Simulation summary

HfTi2P4 [Immm] by GGA-PBEsol -> frequency of the lowest Γ-point optical mode (negative values denote imaginary frequencies) 77.73 cm-1
CaPbSeO6 [P312] by GGA-PBEsol -> frequency of the lowest Γ-point optical mode (negative values denote imaginary frequencies) 73.43 cm-1, average ε∞ 4.344, n_avg (long-wavelength limit, mean over directions) 2.084
ordered Mg0.5Zn0.5S0.75Se0.25 [P3m1] by GGA-PBEsol -> frequency of the lowest Γ-point optical mode (negative values denote imaginary frequencies) 36.63 cm-1, average ε∞ 5.310, n_avg (long-wavelength limit, mean over directions) 2.304
Ag2Se3 [Fdd2] by MACE-MPA-0 (machine-learned potential) -> frequency of the lowest Γ-point optical mode (negative values denote imaginary frequencies) 16.84 cm-1
Rb2K2MgP2 [R-3m] by PET-OMat-S (machine-learned potential) -> frequency of the lowest Γ-point optical mode (negative values denote imaginary frequencies) 50.73 cm-1
MgMn3SSe3 [P3m1] by PET-OMat-S (machine-learned potential) -> frequency of the lowest Γ-point optical mode (negative values denote imaginary frequencies) 38.25 cm-1
SrCdGeSe4 [Ama2] by PET-OMat-S (machine-learned potential) -> frequency of the lowest Γ-point optical mode (negative values denote imaginary frequencies) 31.89 cm-1
GaB2N2P [P3m1] by PET-OMAD-S (machine-learned potential) -> frequency of the lowest Γ-point optical mode (negative values denote imaginary frequencies) 91.98 cm-1
Zn4NiAgGa2 [P4/mmm] by GGA-PBEsol -> frequency of the lowest Γ-point optical mode (negative values denote imaginary frequencies) -66.20 cm-1
Zr2WAu [P4/mmm] by GGA-PBEsol -> frequency of the lowest Γ-point optical mode (negative values denote imaginary frequencies) 96.98 cm-1
V6SnSb [Pm-3] by SevenNet-0 (machine-learned potential) -> frequency of the lowest Γ-point optical mode (negative values denote imaginary frequencies) 91.41 cm-1
ordered BaZr0.5Ti0.5O3 [P4/mmm] by GGA-PBEsol -> frequency of the lowest Γ-point optical mode (negative values denote imaginary frequencies) -270.0 cm-1, average ε∞ 5.702, n_avg (long-wavelength limit, mean over directions) 2.388
LaNiGe [P63/mmc] by MACE-MPA-0 (machine-learned potential) -> frequency of the lowest Γ-point optical mode (negative values denote imaginary frequencies) 68.10 cm-1
C2H6Cd [P21/c], at 2 GPa by PET-OMAD-S+D3(BJ) (machine-learned potential) -> frequency of the lowest Γ-point optical mode (negative values denote imaginary frequencies) 31.72 cm-1
Cs3RbO2 [P-4m2] by GGA-PBEsol -> frequency of the lowest Γ-point optical mode (negative values denote imaginary frequencies) -26.39 cm-1, average ε∞ 4.308, n_avg (long-wavelength limit, mean over directions) 2.076
Cu5Zn4Al [P4/mmm] by GGA-PBEsol -> frequency of the lowest Γ-point optical mode (negative values denote imaginary frequencies) 74.15 cm-1
FePtNi4 [Cmmm] by SevenNet-0 (machine-learned potential) -> frequency of the lowest Γ-point optical mode (negative values denote imaginary frequencies) 108.8 cm-1
Ga7P6Sb [R3m] by PET-OMat-S (machine-learned potential) -> frequency of the lowest Γ-point optical mode (negative values denote imaginary frequencies) 34.39 cm-1
LiLa2NbO6 [P2_1/c] by SevenNet-0 (machine-learned potential) -> frequency of the lowest Γ-point optical mode (negative values denote imaginary frequencies) 60.20 cm-1
MgAlBr6 [Fm-3m] by MACE-MPA-0 (machine-learned potential) -> frequency of the lowest Γ-point optical mode (negative values denote imaginary frequencies) -52.27 cm-1
BaTiPb2O6 [P4mm] by MACE-MPA-0 (machine-learned potential) -> frequency of the lowest Γ-point optical mode (negative values denote imaginary frequencies) -73.87 cm-1
FrK2AgAu2P2 [C2/m] by GGA-PBEsol -> frequency of the lowest Γ-point optical mode (negative values denote imaginary frequencies) 39.79 cm-1, absorption edge at α = 10 μm⁻¹ 1.545 eV, 589 nm reflectivity 36.58 %, index of refraction n for 589 nm light 3.563, imaginary part of the refractive index at 589 nm 1.285, index of refraction n for 193 nm light 1.388
Fe3Co3Ni [I4mm] by EAM (force field) -> frequency of the lowest Γ-point optical mode (negative values denote imaginary frequencies) 89.22 cm-1
CsPH [P1] by SevenNet-0 (machine-learned potential) (remark: doubtful: it relaxed to a cell whose proportions differ from the given one's by over 8%) -> frequency of the lowest Γ-point optical mode (negative values denote imaginary frequencies) 37.28 cm-1
TaIrCu4 [F-43m] by GGA-PBEsol -> frequency of the lowest Γ-point optical mode (negative values denote imaginary frequencies) 96.92 cm-1
CdSnZn2O4 [P2/m] by MACE-MPA-0 (machine-learned potential) -> frequency of the lowest Γ-point optical mode (negative values denote imaginary frequencies) -99.80 cm-1
RhCuZn4 [C2/m] by GGA-PBEsol -> frequency of the lowest Γ-point optical mode (negative values denote imaginary frequencies) 106.9 cm-1
ordered Mg0.5Zn0.5LaIn [Immm] by HSE06 -> frequency of the lowest Γ-point optical mode (negative values denote imaginary frequencies) 48.50 cm-1
YAlC [Cmcm] by PET-MAD-S 1.6 (machine-learned potential) -> frequency of the lowest Γ-point optical mode (negative values denote imaginary frequencies) 158.2 cm-1
In2Pb [Fm-3m] by PET-OMat-S (machine-learned potential) -> frequency of the lowest Γ-point optical mode (negative values denote imaginary frequencies) 63.16 cm-1
Ba8Te3SeH8 [C2/m] by PET-OMat-S (machine-learned potential) -> frequency of the lowest Γ-point optical mode (negative values denote imaginary frequencies) 42.26 cm-1
C10H24Cu2N4O8 [P-1], at 0.5 GPa by r2SCAN+D3(BJ) (remark: not the ground state) -> frequency of the lowest Γ-point optical mode (negative values denote imaginary frequencies) 60.21 cm-1